Computed values

(0001) slab in vacuum with 7 cation layers cleaved from bulk wurtzite GaN (space group P6_3mc), 2×2 supercell, 3 × (OH⁻ on the +P face, H⁺ on the −P face), 1 Sc_Ga per 35 Å² cell in the outermost +P cation layer | PBEsol on r2SCAN+rVV10 geometries (remark: not checked against measurements; sensitive to the arrangement of H) | doping-induced change in the vacuum level difference (positive polar surface minus negative polar surface) 0.17 eV
free-standing HfO2 slab (parent phase: polar orthorhombic Pca21, orientation: (111), cation layers: 6), polar axis c, 1 by 2 cell, positive face plus 2 OH⁻, negative face plus 2 H⁺, Si for Hf (1) per 90 Å² cell, middle-layer dopants | LDA on r2SCAN+rVV10 geometries (remark: not checked against measurements; sensitive to the arrangement of H; its sign can depend on which middle layer the dopants took) | doping-induced change in the vacuum level difference (positive polar surface minus negative polar surface) -0.10 eV
a free-standing (001) film of 6 cation layers cut from polar orthorhombic (Pca21) ZrO2, polar axis c, 1×2 cell, with 2 × (OH⁻ added on the positive face and H⁺ added on the negative face), doped with 1 Ce for Zr per 53 Å² cell, dopants in the outermost cation layer at the polarization's positive face | r2SCAN+rVV10 (remark: not checked against measurements; sensitive to the arrangement of H) | doping-induced change in the vacuum level difference (positive polar surface minus negative polar surface) 0.01 eV
a free-standing (0001) film of 7 cation layers cut from wurtzite (P63mc) GaN, 2×2 cell, with 3 × (OH⁻ added on the positive face and H⁺ added on the negative face), doped with 1 Y for Ga per 35 Å² cell, dopants in the outermost cation layer at the polarization's positive face | r2SCAN+rVV10 (remark: not checked against measurements; sensitive to the arrangement of H) | doping-induced change in the vacuum level difference (positive polar surface minus negative polar surface) -0.01 eV
free-standing HfO2 slab (parent phase: polar orthorhombic Pca21, orientation: (111), cation layers: 6), polar axis c, 1 OH⁻ on the positive face and 1 H⁺ on the negative face, with 2 La for Hf and 1 O vacancy per 45 Å² cell, dopants in the outermost cation layer at the positive face | r2SCAN+rVV10 (remark: not checked against measurements; sensitive to the arrangement of H) | doping-induced change in the vacuum level difference (positive polar surface minus negative polar surface) -1.37 eV
(0001) slab in vacuum with 7 cation layers cleaved from bulk wurtzite AlN (space group P6_3mc), 2×2 cell, 3 pairs of OH⁻ (+ face) and H⁺ (− face), 1 Al → Lu per 33 Å² cell, dopants in the outermost cation plane at the − face | PBEsol on r2SCAN+rVV10 geometries (remark: not checked against measurements; sensitive to the arrangement of H) | doping-induced change in the vacuum level difference (positive polar surface minus negative polar surface) -0.30 eV
isolated slab with 6 metal-atom layers built from bulk P42/nmc Hf0.5Zr0.5O2 in the (101) orientation, indexed on a 3.6 × 3.6 × 5.2 Å cell, Hf and Zr in alternate planes, with 2 H2O taken up on each face, doped with 2 Gd for Hf and 1 O vacancy per 45 Å² cell, dopants in the middle layers | LDA on r2SCAN+rVV10 geometries (remark: not checked against measurements; sensitive to the arrangement of H; its sign can depend on which middle layer the dopants took) | change with doping in E_vac(high) − E_vac(low), with high and low denoting the faces as ranked before doping 0.25 eV
free-standing ZrO2 slab (parent phase: polar orthorhombic Pca21, orientation: (111), cation layers: 6), polar c axis, 1 OH⁻ and 1 H⁺ on the positive and negative faces respectively, doping 2 Y_Zr and 1 O vacancy per 46 Å², dopants in the slab center | r2SCAN+rVV10 (remark: not checked against measurements; sensitive to the arrangement of H; its sign can depend on which middle layer the dopants took) | doping-induced change in the vacuum level difference (positive polar surface minus negative polar surface) 0.60 eV
substrate-free ZrO2 film 6 cation layers thick, cut parallel to the (-111) plane of the monoclinic P21/c crystal, 2 H2O adsorbed per face, 2 Al for Zr and 1 O vacancy per 44 Å² cell, dopants in the second cation layer | r2SCAN on r2SCAN+rVV10 geometries (remark: not checked against measurements; sensitive to the arrangement of H) | change in E_vac(dopant side) − E_vac(far side) due to doping -0.33 eV
substrate-free ZrO2 film 6 cation layers thick, cut parallel to the (-111) plane of the monoclinic P21/c crystal, 2 H2O per face per 44 Å² cell, 2 Gd_Zr and 1 O vacancy, surface-layer dopants | r2SCAN+rVV10 (remark: not checked against measurements; sensitive to the arrangement of H) | change in E_vac(dopant side) − E_vac(far side) due to doping -1.47 eV
substrate-free HfO2 film 6 cation layers thick, cut parallel to the (-111) plane of the monoclinic P21/c crystal, 2 H2O per face per 44 Å² cell, 2 Gd_Hf and 1 O vacancy, surface-layer dopants | PBEsol on r2SCAN+rVV10 geometries (remark: not checked against measurements; sensitive to the arrangement of H) | change in E_vac(dopant side) − E_vac(far side) due to doping -1.43 eV
substrate-free Hf0.5Zr0.5O2 film 6 cation layers thick, cut parallel to the (001) plane of the monoclinic P21/c crystal, Hf and Zr alternating by plane, 2×1 in-plane cell, bare surfaces, substitutional Ga on Hf (2) and O vacancies (1) per 53 Å² cell, dopants in the middle of the film | PBEsol on r2SCAN+rVV10 geometries (remark: not checked against measurements; the doped film is only metastable; its sign can depend on which middle layer the dopants took) | change with doping in E_vac(high) − E_vac(low), with high and low denoting the faces as ranked before doping -0.21 eV
(0001) slab in vacuum with 7 cation layers cleaved from bulk wurtzite AlN (space group P6_3mc), 2×2 supercell, 3 × (OH⁻ on the +P face, H⁺ on the −P face), 1 Y_Al per 33 Å² cell in the outermost +P cation layer | r2SCAN on r2SCAN+rVV10 geometries (remark: not checked against measurements; includes a lasting rearrangement of the host; sensitive to the arrangement of H) | doping-induced change in the vacuum level difference (positive polar surface minus negative polar surface) -0.14 eV
a free-standing (111) film of 6 cation layers cut from polar orthorhombic (Pca21) HfO2, polar axis c, with 1 × (OH⁻ added on the positive face and H⁺ added on the negative face), doped with 2 Y for Hf and 1 O vacancy per 45 Å² cell, dopants in the middle layers | r2SCAN+rVV10 (remark: not checked against measurements; sensitive to the arrangement of H; its sign can depend on which middle layer the dopants took) | doping-induced change in the vacuum level difference (positive polar surface minus negative polar surface) 0.02 eV
free-standing Hf0.5Zr0.5O2 slab (parent phase: polar orthorhombic Pca21, orientation: (001), cation layers: 6), polar axis c, Hf and Zr in alternate planes, 1×2 cell, with 2 × (OH⁻ added on the positive face and H⁺ added on the negative face), doped with 1 Y for Hf and 1 interstitial H per 53 Å² cell, dopants in the outermost cation layer at the polarization's positive face | r2SCAN+rVV10 (remark: not checked against measurements; includes a lasting rearrangement of the host; sensitive to the arrangement of H) | doping-induced change in the vacuum level difference (positive polar surface minus negative polar surface) -0.52 eV
free-standing ZrO2 slab (parent phase: polar orthorhombic Pca21, orientation: (001), cation layers: 6), P along c, 1×2 supercell, 2 × (OH⁻ on the P+ face, H⁺ on the P− face), 1 Nb_Zr and 1 N_O per 53 Å² cell, dopants in the surface cation layer of the P− face | r2SCAN on r2SCAN+rVV10 geometries (remark: not checked against measurements; sensitive to the arrangement of H) | doping-induced change in the vacuum level difference (positive polar surface minus negative polar surface) -1.07 eV